At the PBEsol level, the point defect Ga_Ge in Ba₄GeP (Fddd) (1 of 4 replaced) shows a substitutional energy of 0.96 eV.

According to r2SCAN, the point defect Y_Ba in Ba₂Pt₄Ga₃Sb (C222) (1 of 6 replaced) has a substitutional energy of -0.18 eV.

According to HSE06, the point defect Se_O (5-fold site) in dicadmium stannate (Pbam) (1 of 16 replaced) (remark: doubtful: it includes the strain energy of another functional's geometry) has a substitutional energy of 2.89 eV.

At the r²SCAN+D3(BJ)-ATM level, the point defect Ca_Sr in SrIn₂SnO₆ (R3) (1 of 4 replaced) (remark: doubtful: it includes the strain energy of another functional's geometry) shows a substitutional energy of -0.32 eV.

According to r²SCAN+SOC, the point defect Cd_Al (10-fold site) in LaAl (Cmcm) (1 of 16 replaced) (remark: doubtful: it includes the strain energy of another functional's geometry) has a substitutional energy of 0.37 eV.

At the HSE06 level, the point defect Zn_Au in Ba₅Au₂O₈ (I4/mmm) (1 of 4 replaced) (remark: doubtful: it includes the strain energy of another functional's geometry) shows a substitutional energy of -0.49 eV.

According to AM05, the point defect Bi_Sn (site 2 of 2) in CdSn₃Se₄ (P4/mmm) (1 of 12 replaced) (remark: doubtful: it includes the strain energy of another functional's geometry) has a substitutional energy of 0.51 eV.

At the MACE-MPA-0 (machine-learned potential) level, the point defect In_Si in HP3-silicon(IV) sulfide (1 of 16 replaced) shows a substitutional energy of 1.05 eV.

According to PBEsol, the point defect Zr_Ca in CaAg₂ (Imma) (1 of 8 replaced) (remark: doubtful) has a substitutional energy of 1.58 eV.

According to r2SCAN, the point defect Ta_Zr in HfZrSbAs (P6₃mc) (1 of 8 replaced) has a substitutional energy of 2.16 eV.

According to r2SCAN, the point defect Hg_Al in NbPd₂Al (P4/mmm) (1 of 8 replaced) has a substitutional energy of 2.19 eV.

According to r²SCAN+D3(BJ), the point defect Bi_Se (next to 1 Pt and 2 Sn) in VSn₂PtSe₈ (P2/m) (1 of 16 replaced) has a substitutional energy of 0.84 eV.

At the r2SCAN level, the point defect Ru_Ir in HfIrAl₂ (Cmcm) (1 of 8 replaced) shows a substitutional energy of 1.22 eV.

At the HSE06 level, Tl substituting for Al (site 2 of 4) in Sr3MgAl8 (R3m) (1 in 32) shows a substitutional energy of 0.16 eV.

At the LDA level, the point defect Fe_Sn in alpha-tin(II) oxide (P4/nmm) (1 of 16 replaced) (remark: doubtful: it includes the strain energy of another functional's geometry) shows a substitutional energy of 2.02 eV.

According to PBEsol, the point defect Hf_Ti in TiNbCo₆ (Fm3̄m) (1 of 4 replaced) has a substitutional energy of 0.25 eV.